{"compound": "AgSn", "space_group": "Pmma, orthorhombic", "method": "PBEsol+D3(BJ)", "electronic density of states near the Fermi level (within about 0.2 eV) [states/eV per atom]": 0.317, "mean carrier speed at the Fermi energy [10⁵ m/s]": 10.82}
{"compound": "NaInSnF6", "space_group": "P312, trigonal", "method": "r2SCAN", "mass per unit volume [g/cm3]": 3.789, "average nearest-neighbor distance ⟨dNN⟩ [Å]": 2.102, "cell length a [Å]": 5.800, "mean distance d_avg of the 6 nearest atoms from the Sn site [Å]": 1.981}